Calculated properties

When the In_As^0 defect (site 4 of 5) in In6PAs5 [Cm, No. 8] (36 atoms/cell) is calculated with r²SCAN, the computed HOMO-LUMO gap is 0.000 eV.
We ran PET-MAD-S 1.6 (machine-learned potential) on Mg2HgZnTe4 [R3m] (remark: without LO-TO splitting) and found that its highest Γ-point phonon frequency is 294 cm⁻¹.
We ran GGA-PBE on TiNi2Al3(10-10) surface [P-3m1, No. 164] (film thickness 7.2 Å) and found that its mean nearest-neighbor separation is 2.457 Å, its height difference between the highest and lowest nuclei in the film is 5.257 Å and its min. internuclear distance is 2.346 Å.
When hexagonal LaCl3(0001) surface [P6_3/m, No. 176] (film thickness 4.4 Å) is calculated with SevenNet-0 (machine-learned potential), the surface energy γ is 0.1 J/m2.